First-principles data

| crystal | space group | theory | remark | formation energy [eV/atom] | experiment |
|---|---|---|---|---|---|
| cotunnite-type zirconium(IV) oxide | Pnma, orthorhombic | optB88-vdW | doubtful: it includes the strain energy of another functional's geometry | -3.7 | ZrO2 (monoclinic, P21/c): formation enthalpy = -1101 kJ/mol |
| SiWO5 | Pm | GGA-PBEsol | - | -2.2 | - |
| ZrNbO4 | P21 | PW91 | doubtful: it includes the strain energy of another functional's geometry | -3.0 | - |
| ordered Ta₀.₅Nb₀.₅C | C2/m, monoclinic | GGA-PBEsol | - | -0.7 | - |
| Al₃GaTiZr₃ | Pm, monoclinic | PET-OMat-S (machine-learned potential) | - | -0.4 | - |
| WC-type hafnium(III) nitride | - | MS2 | - | -1.5 | HfN (B1, Fm-3m): formation enthalpy = -88.2 kcal/mol (298 K) |
| YSbGa₄Al₂N₈ | I4̄m2, tetragonal | GGA-PBE | - | -0.5 | - |
| MnCuNa₂F₇ | Imma, orthorhombic | PBE+U | - | -2.6 | - |